## Sr2AlSbO6 (Fm-3m)
PBE results
electron effective mass m*: 0.28 m_0

## zinc-blende AlP (F-43m)
PW91 results
electron effective mass m*: 0.33 m_0

## CuCNTe (R3m)
PBEsol+U results
electron effective mass m*: 0.68 m_0

## TaScSr2O6 (Pmm2)
PBE results
remark: doubtful
electron effective mass m*: 0.55 m_0